Calculated properties

formula, symmetry, case, method, result
ordered HfS0.75Se0.25Te, P3m1, -, rev-vdW-DF2, ρ 7.264 g/cm^3; avg. NN distance rNN 2.677 angstrom; cell parameter a 3.783 angstrom; lattice parameter c 25.81 angstrom; average of the 6 shortest interatomic distances from the Hf site 2.731 angstrom
Ti2AlN3, P63mc, -, PBE, ρ 3.885 g/cm^3; avg. NN distance rNN 1.946 angstrom; cell parameter a 3.210 angstrom; lattice parameter c 15.78 angstrom; average of the 4 shortest interatomic distances from the Ti site 1.990 angstrom
In4Al2N5P, P3m1, -, r2SCAN, ρ 5.537 g/cm^3; avg. NN distance rNN 2.063 angstrom; cell parameter a 3.518 angstrom; lattice parameter c 17.19 angstrom; mean distance between the In site and its first-shell neighbors 2.160 angstrom
Ca2BiTaO6, Pmm2, -, r2SCAN+rVV10, ρ 5.820 g/cm^3; avg. NN distance rNN 2.053 angstrom; cell parameter a 3.877 angstrom; unit-cell parameter b 7.737 angstrom; lattice parameter c 5.384 angstrom; average of the 6 shortest interatomic distances from the Ca site 2.504 angstrom
ScB3N4, C2/m, -, rev-vdW-DF2, ρ 3.174 g/cm^3; avg. NN distance rNN 1.534 angstrom; cell parameter a 11.40 angstrom; unit-cell parameter b 2.579 angstrom; lattice parameter c 9.877 angstrom; interaxial angle β in the conventional cell 105.9 deg
Au3Ag2In2Sb3, Pm, -, r2SCAN, ρ 10.02 g/cm^3; avg. NN distance rNN 2.821 angstrom; cell parameter a 5.593 angstrom; unit-cell parameter b 4.091 angstrom; lattice parameter c 10.50 angstrom; interaxial angle β in the conventional cell 104.9 deg
ScAl2N3, P63mc, -, PBEsol, ρ 3.349 g/cm^3; avg. NN distance rNN 1.922 angstrom; cell parameter a 3.235 angstrom; lattice parameter c 15.42 angstrom; average of the 4 shortest interatomic distances from the Sc site 2.037 angstrom
Cr3Ir, Pm-3n, -0.8% axial strain in the [110] direction, r2SCAN, ρ 11.87 g/cm^3; avg. NN distance rNN 2.364 angstrom; d_min(Cr–first shell) 2.293 angstrom; longest Cr–X distance (X = first-shell neighbor) 2.830 angstrom; strain averaged over the two transverse directions 0.279 %